r2SCAN run on Ca2BN2Cl (space group #166) finished: basal-plane hole effective mass = 4.2 m_0
r2SCAN run on BiMnS2Cl (space group #62) finished: m_h* along a = 2.7 m_0, hole effective mass along c = 3.5 m_0, hole effective mass along [010] = 3.8 m_0
r2SCAN run on SrMgF4 (space group #63) finished: m_h* along a = 3.4 m_0, hole effective mass along c = 22 m_0
r2SCAN run on Gd(CN2)Cl (space group P21/m) finished: valence-band hole effective mass at an angle of 23° to a = 1.3 m_0, hole mass m_h at 7 degrees from [101] = 6.1 m_0, hole effective mass along [010] = 6.4 m_0
r2SCAN run on SiS2 (space group Pna21) finished: hole effective mass along c = 0.95 m_0, hole effective mass along [010] = 2.6 m_0, m_h* along a = 4.5 m_0
r2SCAN+rVV10 run on Cs2LiIrCl6 (space group #164) finished: basal-plane hole effective mass = 5.3 m_0, hole effective mass along c = 2.6 m_0
r2SCAN+rVV10 run on C16H28N10O10Zn (space group P-1) finished: m_h* along a = 2.0 m_0
r2SCAN run on TbHoO2(OH)2 (space group #6) finished: m_h* along a = 0.97 m_0, hole effective mass along [010] = 1.4 m_0, effective mass of holes along c* = 12 m_0
r2SCAN+rVV10 run on C16H12I2N4 (space group P21/c) finished: hole effective mass at 5° from the c axis = 0.86 m_0, m* of holes at 5° from the normal to (100) = 9.2 m_0
r2SCAN+rVV10 run on SbPO4 (space group #62) finished: hole effective mass along [010] = 0.46 m_0, hole effective mass along c = 0.95 m_0, m_h* along a = 4.4 m_0
r2SCAN+rVV10 run on C12H12N4O2S (space group #2) finished: valence-band hole effective mass at an angle of 14° to a = 3.4 m_0, hole mass m_h at 4 degrees from [101] = 7.3 m_0
r2SCAN+rVV10 run on TlHoGeCl6 (space group #149) finished: basal-plane hole effective mass = 2.0 m_0, hole effective mass along c = 2.3 m_0
r2SCAN+rVV10 run on Ga2TeSe2 (space group I41md) finished: basal-plane hole effective mass = 1.3 m_0, hole effective mass along c = 1.4 m_0
r2SCAN+rVV10 run on Cs4Rb2SbAs (space group #187) finished: basal-plane hole effective mass = 1.9 m_0, hole effective mass along c = 1.9 m_0
r2SCAN+rVV10 run on BaAg4Te3 (space group #123) finished: basal-plane hole effective mass = 0.68 m_0, hole effective mass along c = 1.3 m_0
r2SCAN+rVV10 run on C18H16N4O (space group #15) finished: hole mass m_h at 20 degrees from [10−1] = 1.4 m_0, hole mass m_h at 28 degrees from [101] = 10 m_0, hole effective mass along [010] = 26 m_0
r2SCAN+rVV10 run on C16H15NO8 (space group #2) finished: valence-band hole effective mass at an angle of 16° to a = 5.1 m_0, hole effective mass at 16° from the c* axis = 8.3 m_0
r2SCAN+rVV10 run on AgAuF4 (space group C2/c) finished: hole effective mass along [010] = 1.5 m_0, [101] hole mass = 3.4 m_0
r2SCAN run on Rb2KAsO4 (space group #121) finished: basal-plane hole effective mass = 2.4 m_0
r2SCAN run on RhSbS (space group #29) finished: hole effective mass along [010] = 0.43 m_0, m_h* along a = 0.59 m_0, hole effective mass along c = 0.79 m_0
r2SCAN+rVV10 run on Hf2Se3S3 (space group Pm) finished: hole effective mass along [010] = 0.19 m_0, valence-band hole effective mass at an angle of 13° to a = 2.1 m_0, hole effective mass at 13° from the c* axis = 5.1 m_0
r2SCAN+U run on VOF (space group #14) finished: hole effective mass at 2° from the c axis = 7.0 m_0, hole effective mass along [010] = 23 m_0, m* of holes at 2° from the normal to (100) = 26 m_0
r2SCAN+rVV10 run on C10H18N4O2 (space group #18) finished: hole effective mass along [010] = 1.4 m_0, m_h* along a = 3.4 m_0, hole effective mass along c = 9.1 m_0
r2SCAN run on TlAc(SeO3)2 (space group #148) finished: basal-plane hole effective mass = 2.6 m_0, hole effective mass along c = 1.1 m_0
r2SCAN run on SrBi2IrO6 (space group P21/c) finished: hole effective mass at 11° from the c axis = 1.8 m_0, hole effective mass along [010] = 2.3 m_0, m* of holes at 11° from the normal to (100) = 9.2 m_0
r2SCAN+U+rVV10 run on TlTi2Br6 (space group #12) finished: hole effective mass along [010] = 2.0 m_0, valence-band hole effective mass at an angle of 19° to a = 4.5 m_0, hole effective mass at 19° from the c* axis = 23 m_0
r2SCAN+rVV10 run on YAlS3 (space group #40) finished: hole effective mass along [010] = 0.90 m_0, m_h* along a = 2.9 m_0, hole effective mass along c = 6.0 m_0
r2SCAN run on Ba5Y8Zn4O21 (space group #87) finished: basal-plane hole effective mass = 6.2 m_0, hole effective mass along c = 0.65 m_0
r2SCAN+rVV10 run on FrK5Cl6 (space group #12) finished: hole mass m_h at 4 degrees from [101] = 5.1 m_0, hole effective mass along [010] = 8.3 m_0, hole mass m_h at 3 degrees from [10−1] = 26 m_0
r2SCAN+rVV10 run on C4H7LiO6 (space group #14) finished: hole mass m_h at 20 degrees from [101] = 32 m_0, valence-band hole effective mass at an angle of 22° to a = 38 m_0
r2SCAN run on Ag3GeF9 (space group #15) finished: hole mass m_h at 10 degrees from [10−1] = 5.6 m_0, hole effective mass along [010] = 13 m_0, hole mass m_h at 5 degrees from [101] = 38 m_0
r2SCAN+U run on TiVO4 (space group #14) finished: hole effective mass at 20° from the c* axis = 4.8 m_0, hole effective mass along [010] = 19 m_0, valence-band hole effective mass at an angle of 20° to a = 23 m_0